Computed values

| Crystal | Space group | Case | Functional | Remark | Result |
|---|---|---|---|---|---|
| amorphous SiO2 with one added Mn atom | - | q = 0, mean over supercells | r2SCAN meta-GGA | a learned potential made the glass | Bader charge of Mn (at the start of migration) 1.30 e; net spin moment (at the start of migration) 5 μB; distance from Mn to its nearest atom (at the start of migration) 1.88 Å; strain energy of the glass (at the start of migration) 7.04 eV |
| one Mn atom on free-standing monolayer 1H-MoSe2 with one Se vacancy in the upper face | - | where it lands from above | r²SCAN+rVV10 | - | Bader charge of Mn 0.60 e; Hirshfeld moment of Mn 4.08 μB; net spin moment 3 μB; shortest Mn-Mo distance 2.65 Å |
| cubic Ta | #229 | manganese on the tantalum sublattice at the γus configuration for (110) slip by 1/2[1-11] | r2SCAN meta-GGA | - | Bader charge of Mn (on the site nearest the fault plane) -0.30 e; distance from Mn to its nearest atom (on the site nearest the fault plane) 2.758 Å; Bader charge of Mn (far from the fault) -0.26 e; distance from Mn to its nearest atom (far from the fault) 2.852 Å; relaxation volume (far from the fault) -4.1 Å³ |
| one Mn atom on free-standing graphene with a Stone-Wales defect | - | at its landing site | r²SCAN+rVV10 | - | Bader charge of Mn 0.64 e; Hirshfeld moment of Mn 5.31 μB; net spin moment 5 μB; shortest Mn-C distance 2.17 Å |
| trigonal NTa2 | #162 | Mn diffusion via vacancies, substitutional on the Ta site, paired with V_Ta | r2SCAN meta-GGA | - | Bader charge of Mn (in the lowest state) 0.64 e; magnetic moment of Mn (in the lowest state) 3.37 μB; relaxation volume (in the lowest state) -6.5 Å³; shortest Mn-N distance (in the lowest state) 2.10 Å |
| cubic Rh | #225 | substitutional Mn on the Rh site at the (111) intrinsic stacking fault | r2SCAN meta-GGA | - | Bader charge of Mn (on the site nearest the fault plane) 0.90 e; distance from Mn to its nearest atom (on the site nearest the fault plane) 2.683 Å; Bader charge of Mn (far from the fault) 0.90 e; distance from Mn to its nearest atom (far from the fault) 2.68 Å; relaxation volume (far from the fault) 0.0 Å³ |
| one Mn atom on free-standing monolayer 1H-TaS2 with two S vacancies, one in each face and as close as they can be | - | where it lands | rev-vdW-DF2 | - | Bader charge of Mn 0.54 e; Hirshfeld moment of Mn 3.92 μB; net spin moment 3.57 μB; shortest Mn-S distance 2.35 Å; shortest Mn-Ta distance 2.69 Å |
| single Mn atom on suspended single-layer 1T-HfSe2 with one V_Se in the top face | - | landing site when arriving from above | r²SCAN+rVV10 | - | Bader charge of Mn 0.35 e; shortest Mn-Se distance 2.58 Å; shortest Mn-Hf distance 2.91 Å |
| cubic Al | #225 | (111) cleavage through a layer of substitutional Mn on Al sites, Mn at the cleaved surface after relaxation, Mn areal density 3.63 nm⁻², i.e. 1 per 4 in-plane primitive cells, uncharged cell, interlayer spacing 2.30 Å at the cut | r2SCAN meta-GGA | - | Bader charge of Mn -0.06 e; shortest Mn-Al distance 2.731 Å; height of Mn above the outermost host atom -0.15 Å; magnetic moment of Mn 3.57 μB |
| cubic Al3Sc | #221 | Sc-site Mn at the (111) superlattice intrinsic stacking fault, R = 1/3[-1-12] | r2SCAN meta-GGA | - | Bader charge of Mn (on the site nearest the fault plane) 0.04 e; distance from Mn to its nearest atom (on the site nearest the fault plane) 2.772 Å; Bader charge of Mn (far from the fault) 0.07 e; distance from Mn to its nearest atom (far from the fault) 2.831 Å; relaxation volume (far from the fault) -6.6 Å³ |
| hexagonal AlN | #186 | Mn solute atom at an Al lattice site near the I1 SF on (0001), defect charge of -1 | r2SCAN meta-GGA | - | Bader charge of Mn (on the site nearest the fault plane) 1.28 e; distance from Mn to its nearest atom (on the site nearest the fault plane) 2.052 Å; Bader charge of Mn (far from the fault) 1.29 e; distance from Mn to its nearest atom (far from the fault) 2.053 Å |
| one manganese atom on an unsupported 1T-PtS2 monolayer with two sulfur vacancies, one on each side, at the closest possible distance | - | at its landing site | r²SCAN+rVV10 | - | Bader charge of Mn 0.95 e; Hirshfeld moment of Mn 4.06 μB; net spin moment 3 μB; shortest Mn-Pt distance 2.45 Å |
| cubic BP | #216 | substitutional Mn solute on the B site at a coherent (111) twin boundary, ortho-twin, in the -1 charge state | r2SCAN meta-GGA | the charge may not stay on the guest | Bader charge of Mn (on the site nearest the fault plane) 0.82 e; distance from Mn to its nearest atom (on the site nearest the fault plane) 2.21 Å; Bader charge of Mn (far from the fault) 0.53 e; distance from Mn to its nearest atom (far from the fault) 2.111 Å |
| RuAl | Pm-3m | Mn migration by the vacancy mechanism, on Ru's site, paired with a vacancy of Ru | r2SCAN meta-GGA | - | Bader charge of Mn (at the transition state) 0.13 e; magnetic moment of Mn (at the transition state) 3.48 μB; relaxation volume (at the transition state) 4.1 Å³; shortest Mn-Al distance (at the transition state) 2.65 Å; shortest Mn-Ru distance (at the transition state) 2.84 Å |
| cubic Ru | #225 | substitutional Mn on the Ru site at the (111) intrinsic stacking fault | r2SCAN meta-GGA | - | Bader charge of Mn (on the site nearest the fault plane) 0.69 e; distance from Mn to its nearest atom (on the site nearest the fault plane) 2.624 Å; Bader charge of Mn (far from the fault) 0.71 e; distance from Mn to its nearest atom (far from the fault) 2.693 Å; relaxation volume (far from the fault) 0.0 Å³ |
| cubic AsIn | #216 | Mn substituting for In at the (110) antiphase boundary, after in-plane rigid-body translation from the ideal configuration, in the -1 charge state | r2SCAN meta-GGA | - | Bader charge of Mn (on the site nearest the fault plane) 0.84 e; distance from Mn to its nearest atom (on the site nearest the fault plane) 2.508 Å; Bader charge of Mn (far from the fault) 0.97 e; distance from Mn to its nearest atom (far from the fault) 2.542 Å |
| cubic CoSi2 | #225 | Mn_Si defect | r2SCAN meta-GGA | - | Bader charge of Mn 0.67 e; magnetic moment of Mn 2.86 μB; relaxation volume 2.1 Å³; shortest Mn-Co distance 2.31 Å; shortest Mn-Si distance 2.67 Å |
| TaSi2 | P6222 | Mn migration by the interstitial mechanism | r2SCAN meta-GGA | - | Bader charge of Mn (in the lowest state) -1.20 e; magnetic moment of Mn (in the lowest state) 0.64 μB; relaxation volume (in the lowest state) 14.8 Å³; shortest Mn-Si distance (in the lowest state) 2.13 Å; shortest Mn-Ta distance (in the lowest state) 2.66 Å |